First-principles data

According to rev-vdW-DF2, CpH adsorbed on Al-terminated Al3Ta(110) has a d(C_ads–Al_surf), shortest of 2.14 Å and a largest C-C bond length inside the adsorbate of 1.53 Å.

At the rev-vdW-DF2 level, Al(CH$_3$)$_3$Cl adspecies on the Al termination of Al$_3$Ti(110) shows a d(C_ads–Al_surf), shortest of 2.11 Å, a d(Cl_ads–Al_surf), shortest of 2.51 Å, a longest Al–C bond in the adsorbed species of 2.29 Å and an Al–Cl bond length in the adsorbate of 2.31 Å.

At the rev-vdW-DF2 level, C$_2$H$_5$ adsorbed on an aluminum-terminated γ-TiAl(110) slab shows a d(C_ads–Al_surf), shortest of 2.01 Å, a C–H bond length in the adsorbate of 1.10 Å and an intra-adsorbate C–C bond length of 1.53 Å.

According to r2SCAN+rVV10, Mo(CO)₆ on the bare NiAl(110) surface (molecularly adsorbed at 1.08 per nm²) (remark: at best metastable, as a reacted form is lower in r2SCAN+rVV10) has a length of the shortest adsorbate-to-surface C-Al bond of 2.31 Å, a length of the shortest adsorbate-to-surface O-Al bond of 1.98 Å, a length of the shortest adsorbate-to-surface C-Ni bond of 1.81 Å, a largest Mo-C bond length change upon adsorption of 0.165 Å and a largest C-O bond length change upon adsorption of 0.098 Å.

According to rev-vdW-DF2, CH$_3$C(CH$_3$)C(CH$_3$)CH$_3$ adspecies on the Al termination of RuAl(100) has a d(C_ads–Al_surf), shortest of 2.07 Å and a largest C-C bond length inside the adsorbate of 1.60 Å.

According to rev-vdW-DF2, surface-bound CH$_2$CHCHCH$_2$ on aluminum-terminated θ-CuAl$_2$(001) has a d(C_ads–Al_surf), shortest of 2.01 Å and an intra-adsorbate C–C bond length of 1.53 Å.

At the r2SCAN+rVV10 level, AlMe3 adsorbed on hydroxylated α-Al2O3(1-102), with 4.1 terminal OH and 4.1 bridging OH per nm² (0.82 intact molecules per nm²) (remark: at best metastable, as a reacted form is lower in r2SCAN+rVV10) shows a length of the shortest adsorbate-to-surface C-Al bond of 2.27 Å, a length of the shortest adsorbate-to-surface Al-O bond of 1.90 Å, a largest Al-C bond length change upon adsorption of 0.070 Å and a largest C-H bond length change upon adsorption of -0.013 Å.

According to rev-vdW-DF2, CH$_3$C(C)CH adsorbed on the Al/Sc-terminated Al$_3$Sc(111) surface has a d(C_ads–Al_surf), shortest of 2.05 Å, a d(C_ads–Sc_surf), shortest of 2.14 Å, a largest C-C bond length inside the adsorbate of 1.50 Å and a longest C–H bond in the adsorbed species of 1.12 Å.

According to r2SCAN+rVV10, CF2 adsorbed on bare Al(111) (coverage 0.91 per nm², intact) (remark: at best metastable, as a reacted form is lower in r2SCAN+rVV10) has a length of the shortest adsorbate-to-surface C-Al bond of 2.08 Å and a largest C-F bond length change upon adsorption of 0.086 Å.